Task: estimate the r2SCAN result for an In atom (bonded to 4 O; to 5 O without the defect; 2.43 Å from the defect) at an O vacancy (charge +2; the missing O was bonded to 1 In and 1 Ga; nearest metals In at 2.4 Å, Ga at 2.5 Å, In at 3.0 Å, Ga at 3.3 Å and Zn at 3.3 Å) in InGaZnO$_{4}$ (amorphous, low density, 4.75 g/cm³) (remark: not checked against measurements; a learned potential made the glass; includes a lasting rearrangement of the glass; without the cell's charged background, about 0.2 eV higher per unit of positive charge; with the core hole its sign may differ).
Answer: initial-state In 1s core-level shift (CLS) from the mean In binding energy in the defect-free film 1.19 eV and ΔE$_{B}$(In 1s, initial state) with respect to the same site in the defect-free cell 1.02 eV